Calculated properties

SnZrO4 (space group No. 119) | r2SCAN | Sn–O nearest-neighbor distance 2.05 angstrom | Zr–O nearest-neighbor distance 2.07 angstrom
BiInS (space group C2/m), electrons | r2SCAN + SOC (remark: The undoped crystal's own electrons and holes change the coefficient by 10 μV/K or more up to 10¹⁸ per cm³ at 600 K and up to 10¹⁹ at 900 K, and the second set's often at heavier doping and lower temperature too. Those values hang on the gap, and on giving electrons and holes the same relaxation time. r2SCAN usually makes a gap too narrow. HSE06 gives these bands a gap of 0.41 eV) | maximum PF/τ at room temperature with a Seebeck coefficient of at least 100 μV/K in magnitude 3.3 ×10¹⁰ W/(m K² s) | maximum PF/τ at 600 K with a Seebeck coefficient of at least 100 μV/K in magnitude 9.0 ×10¹⁰ W/(m K² s) | maximum PF/τ at 900 K with a Seebeck coefficient of at least 100 μV/K in magnitude 21 ×10¹⁰ W/(m K² s)
AlAgTeSe (space group No. 9), at 300 K | r2SCAN+rVV10 | percentage ratio of third-order to harmonic forces under classical thermal sampling 21 | percent of heat-carrying phonon scattering due to four-phonon processes 25 | coherences' conductivity κ_C as a percentage of total lattice thermal conductivity 10
Cu2SiS3 (space group Cmc21) | r2SCAN | average linear thermal expansion coefficient at room temperature 11.3 ppm/°C | mean coefficient of linear thermal expansion from 300 to 1000 K 12.4 ppm/°C | mean linear CTE at room temperature (full QHA) 11.9 ppm/°C | Grüneisen parameter γ at room temperature 1.40 | rate of pressure rise with temperature at constant volume at room temperature 2.9 MPa/K | zero-point volume expansion 0.68 % of volume